compound	space group	functional	result
ZnZrCl₆	P3̄1c, No. 163	DD-RSH-CAM with spin-orbit coupling	computed excess of the least direct gap over the band gap by DD-RSH-CAM 0.00 eV
ScSe₅	Cmcm, No. 63	DFT (LDA)	formation energy -0.6 eV per atom